Computed values

According to r²SCAN+rVV10, a surface O atom (bonded to 3 Ru, and to Ru of the adsorbate; 0.1 Å above the adsorbate-free surface's top heavy atom) beside intact adsorbed (benzene)(1,3-cyclohexadiene)ruthenium on Ru(0001)-p(2×2)-O (θ = 1/4, hcp sites) (at a coverage of 0.99/nm²) (remark: partly dissociated, with a bond stretched by over 18%; at best metastable, as a reacted form is lower) has a shortest bond length O-Ru of 2.00 Å, a longest bond length O-Ru of 2.09 Å and a bond length O-Ru (to the adsorbate) of 2.38 Å.